According to PBEsol, Sc6GaN7 [R-3] has a θD from elastic constants of 825.2 K. At the PBEsol level, Ni5AuSn2 [Amm2] shows a θD from elastic constants of 314.4 K. According to PBEsol, cubic CoGeSn [F-43m] has a θD from elastic constants of 269.9 K. At the PBEsol level, tetragonal Al₄C₂SSe [I-4] shows a θD from elastic constants of 588.4 K. According to PBEsol, monoclinic Ca₂LuO₆W [C2/m] has a θD from elastic constants of 452.6 K. According to HSE06, PbCu2O3 [Cmmm] has a θD from elastic constants of 318.5 K. At the r²SCAN level, orthorhombic IrLaSr [Cmcm] shows a θD from elastic constants of 136.0 K. According to PBEsol, rhombohedral CdMgO₄Zn₂ [R3m] has a θD from elastic constants of 344.2 K.